Computed values

Compound; Symmetry; Method; ε2 at 0.5 eV excluding the intraband (Drude) term; ε2 at 0.75 eV excluding the intraband (Drude) term; ε2 at 1 eV excluding the intraband (Drude) term; ε2 at 1.25 eV excluding the intraband (Drude) term; ε2 at 1.5 eV excluding the intraband (Drude) term; ε2 at 2 eV excluding the intraband (Drude) term
CoIrSi; No. 129; DFT (r2SCAN); 25; 26; 27; 24; 25; 25
CaHfIr₂Al; No. 119; DFT (r2SCAN); 41; 31; 24; 22; 16; 16